Computed values

| Crystal | Case | Theory | Remark | Result |
|---|---|---|---|---|
| reduced-density amorphous InGaZnO4 (ρ = 5.53 g cm⁻³) | O atom (bonded to 1 In, 1 Ga and 1 Zn; 3.02 Å from the defect) at interstitial H (charge -1; as a hydroxyl; nearest metals Ga at 2.3 Å, Zn at 2.4 Å, Zn at 2.7 Å, Ga at 2.8 Å and In at 2.9 Å) | LAK on r²SCAN geometries | such values missed their lab check; a learned potential made the glass; metals trap two of the electrons, and in HSE06 such forms are almost never as stable as charge +1 | ¹⁷O quadrupole coupling constant (C_Q) -5.36 MHz |
| a-In–Ga–Zn–O with cation ratio In:Ga:Zn = 3:1:2 | O atom (neighbours Ga at 1.88 Å (which has 5 O), In at 2.15 Å (6 O), In at 2.18 Å (5 O); 3.52 Å from the defect) at interstitial H (charge -1; as H on metal; nearest metals Zn at 1.8 Å, In at 1.9 Å, Zn at 2.5 Å, In at 2.7 Å and Ga at 3.3 Å) | r2SCAN meta-GGA | such values missed their lab check; a learned potential made the glass; usually not the lowest form at this charge; includes a lasting rearrangement of the glass | ¹⁷O quadrupole coupling constant (C_Q) 4.40 MHz; EFG asymmetry parameter η 0.77 |
| amorphous In-Ga-Zn oxide (In:Ga:Zn = 1:3:6) | O atom (bonded to 1 In and 3 Zn; 3.33 Å from the defect) at an O vacancy (charge 0; the missing O was bonded to 4 Zn; nearest metals Zn at 1.6 Å, Zn at 1.7 Å, Zn at 1.8 Å, Zn at 1.9 Å and Zn at 2.7 Å) | LAK on r²SCAN geometries | such values missed their lab check; a learned potential made the glass | ¹⁷O quadrupole coupling constant (C_Q) -3.70 MHz |